Calculated properties

PBEsol gives the band of the twist of SiH2 bonded to C and Ge (mixed with the rock of CH3 bonded to Si; one mode per cell) at the reacting site after the step SiH3CH3(g) → SiH2CH3* + H* (at the two atoms of one dimer (bare Ge and bare Ge)) on otherwise H-terminated Si(001)-2×1 (2.4 nm² per periodic cell) (remark: not checked against measurements; the product may have lower forms) an infrared intensity (per cell, field normal to the surface) of 0.0 km/mol.